TmMo6S8 [R-3], (11-20) surface
functional: RPBE
DFT-RPBE adsorption energy E<sub>ad</sub> of molecularly adsorbed CO<sub>2</sub>: -0.09 eV

Na<sub>2</sub>PdPtIn [#156], (0001)-oriented surface
functional: RPBE
DFT-RPBE adsorption energy E<sub>ad</sub> of molecularly adsorbed CO<sub>2</sub>: -0.95 eV

ThMo6S8 [R-3], (11-20) surface
functional: RPBE
DFT-RPBE adsorption energy E<sub>ad</sub> of molecularly adsorbed CO<sub>2</sub>: -0.15 eV

YPd4Cu6Au2 [Immm], (001) surface
functional: RPBE
DFT-RPBE adsorption energy E<sub>ad</sub> of molecularly adsorbed CO<sub>2</sub>: -0.67 eV